Computed values

We ran DFT-LDA on tetragonal ZrPd$_{2}$Zn (I4/mmm) and found that its D(E) averaged from about 0.2 eV below to about 0.2 eV above E$_{F}$ is 0.704 states/eV per atom and its mean Fermi velocity ⟨v$_{F}$⟩ is 1.782 10⁵ m/s. We ran DFT (PBEsol) on ScPtCuIn (F-43m) (on the lattice of ScPtPdIn) and found that its frequency of the lowest Γ-point optical mode (negative values denote imaginary frequencies) is 73.01 cm⁻¹, its electron-phonon mass enhancement parameter λ is 0.815 and its electron mean free path at room temperature is 3.208 nm.